Calculated properties

Task: estimate the RPBE result for In at the Σ5 (310)[001] symmetric tilt grain boundary in fcc Cu (one solute atom per 0.81 nm²) (remark: the same calculation in r2SCAN missed its lab check).
Answer: segregation energy from a substitutional site in bulk Cu (negative if bound) (most stable site) -0.89 eV